Calculated properties

When monoclinic GaAlP2O8 (space group C2) (temperature: 300 K) is calculated with DFT-r2SCAN, the frequency at which the normalised accumulated lattice thermal conductivity for 100 nm crystallites reaches 50% is 72 cm-1 and the frequency at which the normalised accumulated lattice thermal conductivity for 100 nm crystallites reaches 90% is 169 cm-1.
When amorphous Sb27In7Se66 is calculated with DFT-r2SCAN, the zero-frequency dielectric constant is 21.663.
When Ba3Pd7Au2 (space group R-3m) is calculated with DFT-r2SCAN, the electric field gradient V_zz at Au is -28.4 ×10²¹ V/m², the quadrupole asymmetry parameter for gold is 0.00, the magnitude of the Au quadrupole coupling constant is 375 MHz and the Au NQR frequency ν_NQR (highest line) is 188 MHz.
We ran r²SCAN+SOC on monoclinic Sr5Si2N6 (space group C2/c) and found that its undoped Seebeck coefficient α at 900 K (scattering rate ∝ DOS) is -1013 μV/K.
We ran r²SCAN+SOC on tetragonal RuHfInO6 (space group P4_2nm) and found that its m_orb(Ru) for M ∥ c is -0.013 μ_B and its local orbital moment on Ru for spin quantisation along the a axis is -0.023 μ_B.
We ran HSE06+SOC on mobile holes (h⁺) in monoclinic FeAs4 (space group C2/m) and found that its Seebeck coefficient at 300 K and a carrier concentration of 1e+21 cm⁻³ is 19 μV/K.
When rhombohedral Pt7CaSr2B2 (space group R-3m) is calculated with DFT-r2SCAN, the electric field gradient V_zz at B is -0.21 ×10²¹ V/m², the magnitude of the B quadrupole coupling constant is 0.208 MHz and the B NQR frequency ν_NQR (highest line) is 0.104 MHz.
We ran DFT-HSE06 on rhombohedral FeBaF6 (space group R-3m) and found that its max. abs. magnetic moment per Fe atom (within atomic spheres) is 3.38 μ_B and its max. abs. magnetic moment per F atom (within atomic spheres) is 0.11 μ_B.
When monoclinic PdNb2Se2S4 (space group C2/m) is calculated with r²SCAN+SOC (remark: The undoped crystal's own electrons and holes change the coefficient by 10 μV/K or more up to 10²¹ per cm³ at 300 K, up to 10²¹ at 600 K and up to 10²¹ at 900 K, and the second set's often at heavier doping and lower temperature too. Those values, of which some even have their sign reversed, hang on the overlap, and on giving electrons and holes the same relaxation time. r2SCAN can close a real gap), the undoped Seebeck coefficient α at 600 K (scattering rate ∝ DOS) is -5 μV/K and the undoped Seebeck coefficient α at 900 K (scattering rate ∝ DOS) is 8 μV/K.
We ran DFT-r2SCAN on tetragonal Cr3O4 (space group I4_1/amd) and found that its Weiss temperature is -42 K.
When mobile electrons in orthorhombic Pd2Y3Si3 (space group Cmcm) is calculated with HSE06+SOC, the Seebeck coefficient at 300 K and a carrier concentration of 1e+21 cm⁻³ is 3 μV/K.
We ran DFT-HSE06 on Re_W–P_Se in 2H-WSe2 (remark: the donor level of Re_W is probably too deep) and found that its binding energy of the complex for Fermi energy at the conduction band edge (positive if bound) is 0.17 eV.
We ran DFT-r2SCAN on SrPt4Si12 (space group Im-3) and found that its electric field gradient V_zz at Pt is 7.62 ×10²¹ V/m² and its quadrupole asymmetry parameter for platinum is 0.00.
We ran DFT-r2SCAN on monoclinic Al6MgO10 (space group Cm) and found that its polaron-renormalized electron effective mass is 1.1 m0.
When Nb on Zr's site in Ba2PtZrO6 (space group Fm-3m) (in the growth that favours it most) is calculated with r²SCAN with HSE06 band edges (remark: further charges may be stable), the defect formation energy at the valence band maximum (q = +1) is -1.14 eV and the defect formation energy at the valence band maximum (q = 0) is 1.23 eV.
When Fd-3m LaNi2(110) on P-62m Pd2Si(10-10) is calculated with r²SCAN+rVV10, the separation work is 2.98 J m⁻², the minimum interfacial distance is 2.20 Å and the Φ(LaNi2) − Φ(Pd2Si) is -2.30 eV.